DFT results

At the MACE-MPA-0 (machine-learned potential) level, monoclinic GeSi3 in Cm, monoclinic (uniaxial [100] strain of +1.5%, laterally clamped) shows an energy relative to the unstrained cell of 2.190 meV/atom and a uniaxial stress, positive in tension of 2.188 GPa.
At the SevenNet-l3i5+D3(BJ) (machine-learned potential) level, tetragonal K4SrSe2F2 in P4/mmm, tetragonal (under uniaxial strain of +2.4% in the [001] direction) shows an energy relative to the unstrained cell of 0.857 meV/atom and a uniaxial stress, positive in tension of 0.301 GPa.